First-principles data

r2SCAN gives an O atom (bonded to 1 Ga and 3 Zn; 3.94 Å from the defect) at an O vacancy holding one H (charge +1; as H on metal; the missing O was bonded to 1 In, 1 Ga and 1 Zn; nearest metals Ga at 1.7 Å, Zn at 2.0 Å, In at 2.3 Å, Ga at 2.8 Å and Ga at 3.3 Å) in low-density a-InGaZnO4 model with ρ = 5.53 g·cm⁻³ (remark: such values missed their lab check; a learned potential made the glass; includes a lasting rearrangement of the glass) a NQCC C_Q for ¹⁷O of -4.07 MHz and an asymmetry ηQ of the quadrupole coupling tensor of 0.55.